First-principles data

When the gas-phase dissociation NbMe4⁺ → NbMe3 + CH3⁺ is calculated with ωB97M-V//ωB97X-D3(BJ) (remark: not checked against measurements), the dissociation energy (T = 0 K) is 6.43 eV. We ran r²SCAN+rVV10 on the reaction [C4H10O3Si]H* + RuO4 → [C4H10O3Si]ORuO2(OH)* at a full inhibitor layer of butyltrihydroxysilane (bound by Si(nBu)(OH)3 + NH2* → SiC4H11O3* + NH3; 3.4 per nm²), less one molecule per cell, on a-Si₃N₄ with 4.3 NH₂/nm² and 4.3 NH/nm² (1.16 nm² of surface per supercell) (remark: one patch of a glass that a learned potential made; the reference layer relaxed to a lower form; the slab has a lower form) and found that its Bader charge of the reacting C atom at the transition state is -0.07 e and its Bader charge of the reacting H atom at the transition state is 0.37 e. When TiCl4 adsorbed on bare Ni(111) (coverage 1.20 per nm², intact) is calculated with r²SCAN+rVV10 (remark: this method missed its lab check; at best metastable, as a reacted form is lower in r2SCAN+rVV10), the adsorbate binding energy Eb (more negative = stronger binding) is -2.69 eV. When the gas-phase reaction As(OMe)3 → As(OMe)2 + OMe is calculated with a collision-limit estimate on ωB97M(2)//PBE0-D3(BJ) (remark: not checked against measurements), the log10 of an upper bound on the high-pressure rate constant in s⁻¹ at 200 °C is -17.5, the log10 of an upper bound on the high-pressure rate constant in s⁻¹ at 300 °C is -11.1 and the log10 of an upper bound on the high-pressure rate constant in s⁻¹ at 400 °C is -6.6. When the CO⁺ + Co(SiH₃)(CO)₂ + 2e⁻ fragmentation channel of gas-phase Co(SiH₃)(CO)₃ under electron impact is calculated with ωB97M-V//ωB97X-D3(BJ) (remark: not checked against measurements; the double hybrid and the other functionals disagree; a ground state's spin is unsure), the thermochemical threshold at 0 K is 15.35 eV. We ran PBEsol on r²SCAN geometries on an Na atom occupying an Ta site in amorphous Ru₃₇Ta₃₇N₂₆ (average over sites) (remark: not checked against measurements; a learned potential made the glass; only 2 sites gave a value) and found that its site-substitution energy against elemental bulk Na and Ta is 2.44 eV. We ran optB88-vdW on rev-vdW-DF2 geometries on an ordered monolayer of the phosphonic acid C2H7O3P (R-PO(OH)2 → RPO3H* + ½ H2, R = ethyl) on bare TiN(100) (remark: this kind of calculation missed its lab check) and found that its surface density that minimises the energy per adsorbed molecule (3.2, 3.74 and 4.48 compared) is 3.20 molecules/nm². When a shorted PbTiO₃ FeCAP (P4mm phase, (001) orientation) with SrO-terminated SrRuO₃(001) on both sides (17 cation planes thick, ending in TiO2, at -2% biaxial strain, cubic perovskite SrRuO3 strained to fit the film, abrupt single-domain model, at the interface that the polarization points toward) is calculated with r²SCAN+rVV10 (remark: not checked against measurements), the number of contacts per unit area between film Ti and electrode O atoms is 6.9 per nm², the shortest Ti(film)–O(electrode) distance is 1.81 Å, the mean interfacial bond length between film Ti and electrode O is 1.81 Å, the number of contacts per unit area between film O and electrode Sr atoms is 27.7 per nm², the shortest O(film)–Sr(electrode) distance is 3.01 Å and the mean interfacial bond length between film O and electrode Sr is 3.01 Å. When an isolated pair of neutral Te and Cs atoms (lowest electronic state found, head-on collision, by centre-of-mass energy) is calculated with scalar-relativistic PBE0 (remark: not checked against measurements), the closest-approach distance at 1 eV is 2.357 Å, the closest-approach distance at 3 eV is 2.224 Å, the closest-approach distance at 10 eV is 1.974 Å, the closest-approach distance at 30 eV is 1.676 Å, the closest-approach distance at 100 eV is 1.329 Å and the closest-approach distance at 300 eV is 1.030 Å. When the reaction TaCl₅(thf)(g) + e⁻ → TaCl₅⁻(g) + THF(g) (thf: tetrahydrofuran) is calculated with PBE0-D3(BJ)//ωB97X-D3(BJ) (remark: not checked against measurements), the thermochemical threshold at 0 K is -1.44 eV. When the gas-phase dissociation SiH(NHtBu) → Si(NHtBu) + H is calculated with CCSD(T)//ωB97X-D3(BJ) (remark: not checked against measurements), the dissociation energy at 0 K is 3.22 eV. We ran r²SCAN+rVV10 on perovskite SrTiO3 with 1 Zr for Ti in 4 formula units ((110) film at -2% biaxial strain, space group P1) (remark: not checked against measurements; for one orientation of the dopants) and found that its oxygen character of the valence-band-edge states is 0.96, its relative contribution of Ti orbitals to the CB edge is 0.89 and its relative contribution of O orbitals to the CB edge is 0.07. We ran GGA-PBEsol on wurtzite-type AlN with magnesium substituted on 4.17% and zirconium on 4.17% of the cation sites (0 GPa, Al₄₄Mg₂Zr₂N₄₈ quasirandom supercell, single configuration) and found that its c-axis longitudinal acoustic velocity with piezoelectric stiffening is 10.13 km/s. We ran r²SCAN+rVV10 on a van der Waals stack of 3 WS₂ monolayers in AbA/BcB/AbA registry (stacking order: bottom → top, anions: uppercase) (remark: not checked against measurements) and found that its interlayer binding energy Eb per interface is 22.02 meV Å⁻². We ran r²SCAN on the Cᵢ-Ti_Si complex in 4H-carborundum (4H polytype, charge 0, Cs symmetry, local vibrational mode: the 3rd highest of 3, mostly of atoms other than the defect's C, in a phonon gap) (remark: its lab check passed, but had no case like this) and found that its harmonic frequency is 674 1/cm, its vibrational frequency in the harmonic approximation with the defect's C labelled as ¹³C rather than ¹²C is 673 1/cm and its wavenumber ν̃ in the harmonic approximation (C-13 replacing one C-12 atom 1.34 Å away from the defect's C) is 659 1/cm. When a Zn atom (neighbours O at 1.92, 2.02, 2.02 and 2.10 Å; nearest metal Zn at 2.79 Å; 4.15 Å from the defect) at interstitial H (charge 0; as H on metal; nearest metals Zn at 1.7 Å, Ga at 2.4 Å, Zn at 2.5 Å, Ga at 2.8 Å and In at 3.0 Å) in amorphous InGaZnO4 (cooled at 270 K/ps) is calculated with r²SCAN (remark: a learned potential made the glass; the structure isn't a minimum in HSE06; this form is never the stable one in HSE06), the s-orbital spin population in the atom's PAW sphere is -0.001 electrons, the atomic p spin population (PAW sphere) is 0.002 electrons and the net spin of d character in the atom's projector augmented-wave sphere is 0.006 electrons. When an In atom (bonded to 6 O; 3.39 Å from the defect) at interstitial H (charge -1; as H on metal; nearest metals In at 1.8 Å, In at 2.3 Å, In at 2.5 Å, In at 2.5 Å and In at 3.2 Å) in amorphous In2O3 is calculated with HSE06 on r²SCAN geometries (remark: such values missed their lab check, which had only other elements; a learned potential made the glass; usually not the lowest form at this charge), the quadrupole coupling constant C_Q of ¹¹⁵In is -321 MHz. When the reaction Mo(cht)(CO)2* + H2 → MoH(CO)2(cht·H)* on amorphous Al2O3 with 7.2 OH per nm², carrying the product of Mo(cht)(CO)3 → Mo(cht)(CO)2* + CO (1.11 nm² cell) is calculated with ωB97M-V//r²SCAN+rVV10 (remark: not checked against measurements; a higher saddle may lie on the way; one patch of a glass that a learned potential made; the slab has a lower form), the activation energy Ea referenced to the adsorbed state is 1.48 eV and the transition-state level, with the zero of energy at the separated reactants is 1.32 eV. We ran RPBE ΔSCF on r²SCAN+rVV10 geometries on an O atom (bonded to C and Si, and to Al of the surface; O-C 1.44 Å, O-Si 1.95 Å, O-surface Al 1.85 Å; one of 2 alike) of intact adsorbed Si(OEt)4 on bare NiAl(110) (coverage 1.08 per nm²) (remark: not checked against measurements; partly dissociated, with a bond stretched by over 18%) and found that its core-level O 1s binding-energy shift (relative to O bonded to C and Si in gaseous Si(OEt)4, after adding the adsorbate-free surface's work function) is -1.14 eV. We ran rev-vdW-DF2 on the Cu5 cluster on a (101)-oriented α-cristobalite SiO₂ substrate with NH₂ at an areal density of 4.9 nm⁻² (lowest-energy structure found, unreacted with the surface) (remark: the same calculation in r2SCAN+rVV10 missed its lab check; may include a change of the surface itself; the surface is metastable, as it has a lower form) and found that its −E_form per atom of the adsorbed cluster, relative to isolated adatoms (positive = stable) is 1.29 eV, its detachment energy of one atom to an isolated adatom is 1.41 eV, its energy per metal atom referenced to the bulk phase of the metal is 1.53 eV, its Eb/n relative to isolated gas-phase atoms (positive = bound) is 2.07 eV and its dissociation energy into adsorbed 3-atom and 2-atom clusters is 1.14 eV. When an O atom (bonded to 3 In and 1 Zn; 3.01 Å from the defect) at an O vacancy (charge 0; the missing O was bonded to 3 In; nearest metals In at 1.5 Å, In at 1.9 Å, In at 2.6 Å, In at 3.0 Å and In at 3.5 Å) in amorphous In-Ga-Zn-O (In:Ga:Zn = 10:1:1) is calculated with LAK on r²SCAN geometries (remark: such values missed their lab check; a learned potential made the glass), the C_Q(¹⁷O) is -1.86 MHz. We ran r²SCAN+rVV10 on the etch step (*O)2(*SiF)SiF + F2(g) → (*O)2SiF2 + *SiF2 (F2 breaking the Si-Si dimer bond; O inserted in two of its back bonds) on Si(100)-(2×1):F with one F per dimer atom (simulation box with 1.18 nm² in-plane area) (remark: its k-points omit Γ, so the gap may be too wide) and found that its calculated HOMO–LUMO gap of the thin slab before the step, including surface states is 1.55 eV and its calculated thin-slab band gap including surface states after the reaction step and removal of any gaseous product is 1.56 eV. We ran ωB97M-V//ωB97X-D3(BJ) on WHCl⁺ → WH⁺ + Cl (gas phase) (remark: not checked against measurements) and found that its dissociation energy (T = 0 K) is 4.19 eV. When an O atom (bonded to 1 In and 3 Zn; 3.17 Å from the defect) at an O vacancy holding one H (charge +1; as H on metal; the missing O was bonded to 2 In and 2 Zn; nearest metals Zn at 1.8 Å, Zn at 1.9 Å, In at 2.2 Å, In at 2.6 Å and Ga at 3.4 Å) in amorphous In-Ga-Zn-O (In:Ga:Zn = 2:1:2) is calculated with r²SCAN (remark: not checked against measurements; a learned potential made the glass; without the cell's charged background, about 0.2 eV higher per unit of positive charge; with the core hole its sign may differ), the O 1s BE shift (initial state only) vs. mean O BE of the defect-free film is -0.05 eV and the initial-state ΔBE(O 1s) vs. the same atom without the defect is 0.08 eV.